Computed values

## Ni6AlAs (P4/mmm)
r2SCAN results
volume: 11.0 Å³/atom

## YScIn2N4 (R-3m, #166)
HSE06 results
calculated band gap: 2.96 eV

## Ni2B (I4/mcm), +2.4% uniaxial strain along [001]
HISS results
density of states within about 0.2 eV of the Fermi level: 0.324 states/eV per atom
energy relative to the unstrained cell: 4.547 meV/atom
uniaxial stress, positive in tension: 7.283 GPa

## SnGe3Si6 (R3m, #160)
MACE-MPA-0 (machine-learned potential) results
lowest optical phonon at the zone centre (negative if imaginary): 49.72 cm⁻¹

## La3Ga2 (I4/mmm, #139)
r2SCAN results
density of states within about 0.2 eV of the Fermi level: 1.079 states/eV per atom

## V2AgCu (P4mm, #99)
r2SCAN results
density of states within about 0.2 eV of the Fermi level: 0.994 states/eV per atom
mean Fermi velocity: 2.813 10⁵ m/s
Drude plasma energy (mean over directions): 4.491 eV
Drude plasma energy (in the basal plane): 4.807 eV
Drude plasma energy (along c): 3.781 eV
resistivity times mean free path, ρλ (mean over directions): 8.236 10⁻¹⁶ Ω m²

## Ti4Mn (I4/m, #87), on the lattice of Ti4Mo
HSE06 results
density of states within about 0.2 eV of the Fermi level: 1.018 states/eV per atom

## Ta2Nb2VN5 (P3m1, #156)
r2SCAN results
volume: 10.4 Å³/atom

## lithium indium ditelluride (P-3m1, #164), -1.5% uniaxial strain along [11-20]
PBEsol results
volume: 26.0 Å³/atom

## AuInSn (P63mc)
r2SCAN results
phonon-limited resistivity at 300 K: 25.4 μΩ cm

## InAl3PAs3 (Pmm2, #25), -1% uniaxial strain along [010]
r2SCAN+D3(BJ)-ATM results
static permittivity: 10.9

## Al2Ga2P2AsSb (Pmm2, #25)
PBEsol results
energy of formation: -0.33 eV/atom